Compound  Symmetry  System  Functional  Remark  Result  observed
monoclinic Ta$_{10}$BiSb  C2/m, No. 12  -  SevenNet-l3i5 (machine-learned potential)  doubtful: it relaxed to a cell whose proportions differ from the given one's by over 8%  transverse speed of sound in a polycrystal 1.172 km/s; elastic Debye temperature 149.1 K  -
tetragonal Sc$_{5}$Sb$_{4}$Te(001)  I4/m, No. 87  11.6 Å film  r2SCAN meta-GGA  -  surface energy 0.53 J/m2  -
Sc4Cu2GaAl  R-3m  Pb substituting for Al, 1 in 4  rev-vdW-DF2  doubtful: it includes the strain energy of another functional's geometry  substitution energy 0.28 eV  -
Sc2PdSi2  -  (100) film, about 13 Å thick (on the ordered crystal's own axes), with Lu for the outermost Sc  DFT (PBEsol)  -  work function 3.47 eV  -
tetragonal Pt$_{2}$PdCu$_{3}$  P4/mmm, No. 123  -  DFT (PBEsol)  -  formation energy -0.11 eV/atom  -
Zn4S3Se  Cm  neutral S vacancy (site 5 of 6), 32-atom cell  HSE06 hybrid DFT  -  calculated widest gap near the Fermi level 2.261 eV; calculated gap between filled and empty levels 2.261 eV  -
cubic LaYRhCu(110)  F$\bar{4}$3m, No. 216  9.9 Å film  DFT (PBEsol)  doubtful  density of states within about 0.2 eV of the Fermi level 0.874 states/eV per atom  -
orthorhombic copper germanate  -  B incorporated on the Ge sublattice (BGe), 1 in 8  MACE-MPA-0+D3(BJ) (machine-learned potential)  not the ground state  substitution energy -0.87 eV  -
orthorhombic Ga$_{3}$AlPSb$_{3}$  Pmm2, No. 25  neutral vacancy on the P sublattice (VP), 32-atom cell, from the pure elements  HSE06 hybrid DFT  doubtful: it includes the strain energy of another functional's geometry  formation energy 3.60 eV  -
AsSeCl  P3m1  sheet, 2 layers  HSE06+D3(BJ)  -  calculated smallest direct gap 1.407 eV; hole mass (harmonic mean over directions) 0.753 m_e  -
trigonal InAl$_{2}$P$_{3}$  P3m1, No. 156  Ge incorporated on the Al sublattice (GeAl) (site 4 of 4), 1 in 16  WC  doubtful: it includes the strain energy of another functional's geometry  substitution energy 1.69 eV  -
monoclinic Rh$_{4}$Co(001)  C2/m, No. 12  16.8 Å film  r2SCAN meta-GGA  -  mean distance to the nearest neighbour 2.583 Å; distance between the film's outermost nuclei 15.45 Å; shortest distance between two atoms 2.513 Å  -
AsP3  Pm  sheet, 4 layers  SCAN+rVV10  doubtful  work function 4.25 eV  -
cubic PtAg$_{3}$(311)  Pm$\bar{3}$m, No. 221  3.6 Å film  DFT (PBEsol)  -  work function 4.63 eV  -
orthorhombic SrCuO$_{2}$  -  Sb incorporated on the Cu sublattice (SbCu), 1 in 8  r²SCAN+rVV10  -  density of states within about 0.4 eV of the Fermi level 0.224 states/eV per atom  -
triclinic Sr$_{7}$CaNi$_{4}$  P1, No. 1  -  PET-OMat-S (machine-learned potential)  -  bulk modulus 15 GPa  -
Ba4Ni  Fdd2  -  HSE06 hybrid DFT  -  density of states within about 0.4 eV of the Fermi level 0.764 states/eV per atom  -
Au2Al  Pnma  -  MACE-MPA-0 (machine-learned potential)  -  formation energy -0.32 eV/atom  Au2Al (γ): formation enthalpy -104.7 kJ/mol
orthorhombic KNa$_{2}$P(100)  Pmmn, No. 59  14.7 Å film  DFT-LDA  doubtful: it includes the strain energy of another functional's geometry  surface energy 0.50 J/m2  -
tetragonal calcium tungsten oxide(100)  I4$_{1}$/amd, No. 141  7.4 Å film  HISS  -  calculated smallest direct gap 7.062 eV  -
tetragonal Ca$_{4}$Bi$_{2}$Sb  I$\bar{4}$2d, No. 122  neutral vacancy on the Bi sublattice (VBi), 28-atom cell, from the pure elements  DFT (PBEsol)  -  formation energy 0.76 eV  -
rhombohedral KMg$_{2}$Zn$_{2}$Bi$_{3}$  R$\bar{3}$m, No. 166  -  PET-OMat-S (machine-learned potential)  -  volume 31.4 Å³/atom  -
tetragonal TaRu$_{5}$Si$_{4}$  P4/mmm, No. 123  -  SOGGA  doubtful: it includes the strain energy of another functional's geometry  formation energy -0.73 eV/atom  -
monoclinic Co$_{3}$Pt$_{4}$Ni$_{2}$(001)  C2/m, No. 12  15.0 Å film  DFT (PBEsol)  -  density of states within about 0.2 eV of the Fermi level 1.278 states/eV per atom; spin polarisation near the Fermi level -59.62 %; largest spin moment on one atom 2.096 μB  -
Ag2In  P-62m  Al substituting for In (site 1 of 2), 1 in 9  DFT (PBEsol)  doubtful: the k-mesh, or the interpolation on it, may be too coarse  density of states within about 0.4 eV of the Fermi level 0.286 states/eV per atom  -
orthorhombic CaAs$_{2}$  Pnma, No. 62  Ge incorporated on the As sublattice (GeAs) (7-fold site), 1 in 16  HSE06 hybrid DFT  -  calculated gap between filled and empty levels 0.000 eV  -
Zr6C5O  C2/m  neutral C vacancy (site 2 of 3), 36-atom cell  r2SCAN meta-GGA  -  density of states within about 0.4 eV of the Fermi level 0.221 states/eV per atom  -
Pt$_{2}$SSe$_{3}$  -  In incorporated on the Pt sublattice (InPt) (next to 6 Se) in a sheet, 1 in 12  r2SCAN meta-GGA  doubtful  work function 6.13 eV  -
tetragonal ScCoBN(100)  P4/nmm, No. 129  8.2 Å film  DFT-LDA  -  work function 4.24 eV  -
Ag2GeSSe2  Cmc21  -  vdW-DF3-opt2  doubtful: it includes the strain energy of another functional's geometry  formation energy -0.17 eV/atom  -
trigonal Pt$_{2}$ZnGe$_{2}$(0001)  P$\bar{3}$m1, No. 164  10.3 Å film  r2SCAN meta-GGA  -  mean distance to the nearest neighbour 2.573 Å; distance between the film's outermost nuclei 8.515 Å; shortest distance between two atoms 2.529 Å  -
monoclinic Mn$_{2}$Zn$_{5}$  C2/c, No. 15  -  DFT (PBEsol)  not the ground state  density of states within about 0.4 eV of the Fermi level 0.604 states/eV per atom; spin polarisation near the Fermi level -33.88 %; shear modulus (Hill average) 50.50 GPa; Young's modulus (Hill average) 130.1 GPa; largest spin moment on one atom 2.807 μB; Poisson's ratio (Hill average) 0.288  -